Simulation summary

the monoclinic Al2In4Sr3 (010) surface (C2/m) (slab thickness = 7.3 Å) was studied in HISS, where its electronic density of states near the Fermi level (within about 0.2 eV) equals 0.538 states/eV per atom. Within hybrid DFT (HSE06), Rh3In (I4/mmm) is found to have an electronic density of states near the Fermi level (within about 0.2 eV) of 0.421 states/eV per atom and a Fermi velocity averaged over the Fermi surface of 3.219 10⁵ m/s.